Simulation summary

PET-MAD (a learned potential) run on Na hopping along Si⁰-Si³⁺-O at a rough Si(001)/SiO2 interface (entry 12: Si-Si 2.27 Å, Si-O-Si 135°) finished: ΔE of the hop = -1.45 eV, activation barrier E_a for the diffusion jump = 1.97 eV
PET-MAD (a learned potential) run on Si(111)/SiO₂ interfacial Li jump (path Si⁰-Si³⁺-O, model E, entry no. 33, r(Si-Si) = 2.43 Å, θ(Si-O-Si) = 131°) finished: ΔE of the hop = 4.12 eV, activation barrier E_a for the diffusion jump = 4.22 eV
PET-MAD (a learned potential) run on interfacial As diffusion step in Si(001)/SiO₂ (model B, entry 21, path Si⁰→Si²⁺→O, r(Si-Si) = 2.35 Å, θ(Si-O-Si) = 142°, strain = +4.0%) finished: ΔE of the hop = 0.923 eV, activation barrier E_a for the diffusion jump = 1.24 eV
HSE06 (VASP, on a learned potential's structure) run on fluorine diffusion step in a-SiO₂ (path O–Si⁴⁺–O, model E, site 31, θ(Si–O–Si) = 120° and 120°) in the -1 charge state finished: ΔE of the hop = -0.331 eV, activation barrier E_a for the diffusion jump = 2.04 eV
HSE06 (VASP, on relaxed structures, test path: True) run on O hop at Si(001)/SiO₂ (interface model A, path O–Si⁴⁺–O around site 1, θ(Si–O–Si) = 118°, 132°) finished: ΔE of the hop = -0.387 eV, activation barrier E_a for the diffusion jump = 0.204 eV
PET-MAD (a learned potential) run on S migration along Si⁴⁺-O-Si⁴⁺ in amorphous SiO₂ (model A, across site 28, Si-O-Si angle 140°) finished: ΔE of the hop = 0.136 eV, activation barrier E_a for the diffusion jump = 0.69 eV
PET-MAD (a learned potential) run on O migration along NH–Si⁴⁺–SiH₂ (NH and SiH₂ each substituting for O) at the Si(001)/SiO₂ interface (model B, around site 23, Si–O–Si angles 151° and 169°) finished: ΔE of the hop = -3.98 eV, activation barrier E_a for the diffusion jump = 1.23 eV
PET-MAD (a learned potential) run on S hopping along O-Si⁴⁺-NH(for O) in amorphous SiO2, model E (around 72: Si-O-Si 129° and 133°) at +4.0% strain finished: ΔE of the hop = -0.389 eV, activation barrier E_a for the diffusion jump = 1.18 eV
PET-MAD (a learned potential) run on Al diffusion along the Si³⁺-Si³⁺-O path in amorphous SiO₂ containing an oxygen vacancy (entry 1, Si-Si distance 2.32 Å, Si-O-Si angle 115°) finished: ΔE of the hop = -1.02 eV, activation barrier E_a for the diffusion jump = 0.681 eV
PET-MAD (a learned potential) run on O migration along NH–Si⁴⁺–CH₂ (NH and CH₂ each substituting for O) at the Si(001)/SiO₂ interface (model B, around site 23, Si–O–Si angles 151° and 169°) finished: ΔE of the hop = -2.20 eV, activation barrier E_a for the diffusion jump = 1.41 eV
PET-MAD (a learned potential) run on Ge migration along O–Si⁴⁺–O at the Si(001)/SiO₂ interface (model A, site 19, Si–O–Si angles 144° and 155°) finished: ΔE of the hop = 1.05 eV, activation barrier E_a for the diffusion jump = 1.87 eV
HSE06 (VASP, on relaxed structures) run on Si⁰–Si²⁺–O migration pathway for gallium at the interface of (001)-oriented silicon with SiO₂ (model B, entry 27: Si–Si = 2.36 Å, Si–O–Si = 143°) finished: ΔE of the hop = -0.00130 eV, activation barrier E_a for the diffusion jump = 0.0401 eV
PET-MAD (a learned potential) run on O hopping along CH2(for O)-Si⁴⁺-CH2(for O) at a Si(001)/SiO2 interface, model A (around 5: Si-O-Si 131° and 146°) finished: ΔE of the hop = 0.720 eV, activation barrier E_a for the diffusion jump = 1.77 eV
PET-MAD (a learned potential) run on Te hopping along Si²⁺-Si³⁺-O at a Si(001)/SiO2 interface, model B (entry 15: Si-Si 2.32 Å, Si-O-Si 138°) at -1.5% strain with charge +1 finished: ΔE of the hop = 1.42 eV, activation barrier E_a for the diffusion jump = 3.55 eV
PET-MAD (a learned potential) run on Sb hopping along Si⁰-Si²⁺-O at a Si(001)/SiO2 interface, model A (entry 34: Si-Si 2.38 Å, Si-O-Si 142°) at -6.0% strain finished: ΔE of the hop = -0.250 eV, activation barrier E_a for the diffusion jump = 0.142 eV
DFT-HSE06 run on Pb hopping along Si²⁺-O-Si⁴⁺ at a rough Si(001)/SiO2 interface (across 15: Si-O-Si 142°) finished: ΔE of the hop = 0.521 eV, activation barrier E_a for the diffusion jump = 0.521 eV